Formula	Symmetry	Theory	Remark	Formation enthalpy [eV per atom]
MoTi$_{3}$V$_{2}$N$_{6}$	Pmm2	MACE-MPA-0 (machine-learned potential)	-	-1.27
Ta$_{2}$WTiSi$_{4}$	Pmm2	GGA-PBEsol	doubtful: it includes the strain energy of another functional's geometry	-0.34